crystal	symmetry	system	theory	result
Cu-Ag compound Cu2Ag	P63/mmc, No. 194	-	LDA (VWN)	density of states within about 0.2 eV of the Fermi energy 0.263 states/eV per atom
Ge2SeTe	-	sheet, -0.75% biaxial strain in its plane	GW (G0W0 from r²SCAN)	theoretical VBM–CBM gap 0.83 eV